Simulation summary

* neutral C atom interacting with a neutral Sb atom in vacuum, for the lowest-energy unrestricted determinant found: scalar-relativistic r²SCAN expectation value of the S² operator with the atoms 0.2 Å apart 0.75, expectation value of the S² operator with the atoms 0.25 Å apart 0.76, expectation value of the S² operator with the atoms 0.3 Å apart 0.76, expectation value of the S² operator with the atoms 0.35 Å apart 0.76, expectation value of the S² operator with the atoms 0.4 Å apart 0.75, expectation value of the S² operator with the atoms 0.45 Å apart 0.75
* neutral Sc atom interacting with a neutral Os atom in vacuum, for the lowest-energy unrestricted determinant found: scalar-relativistic r²SCAN expectation value of the S² operator with the atoms 0.3 Å apart 3.76, expectation value of the S² operator with the atoms 0.35 Å apart 0.75, expectation value of the S² operator with the atoms 0.4 Å apart 0.75, expectation value of the S² operator with the atoms 0.45 Å apart 0.76, expectation value of the S² operator with the atoms 0.5 Å apart 0.75, expectation value of the S² operator with the atoms 0.6 Å apart 0.75
* neutral B atom interacting with a neutral Cl atom in vacuum, for the lowest-energy unrestricted determinant found: scalar-relativistic r²SCAN expectation value of the S² operator with the atoms 0.3 Å apart 2.00, expectation value of the S² operator with the atoms 0.35 Å apart 2.00, expectation value of the S² operator with the atoms 0.4 Å apart 2.00, expectation value of the S² operator with the atoms 0.45 Å apart 2.00, expectation value of the S² operator with the atoms 0.5 Å apart 2.00, expectation value of the S² operator with the atoms 0.6 Å apart 2.01
* neutral Mg atom interacting with a neutral Tl atom in vacuum, for the lowest-energy unrestricted determinant found: scalar-relativistic r²SCAN expectation value of the S² operator with the atoms 1.2 Å apart 3.75, expectation value of the S² operator with the atoms 1.3 Å apart 3.75, expectation value of the S² operator with the atoms 1.4 Å apart 3.75, expectation value of the S² operator with the atoms 1.5 Å apart 3.76, expectation value of the S² operator with the atoms 1.6 Å apart 3.76, expectation value of the S² operator with the atoms 1.8 Å apart 3.76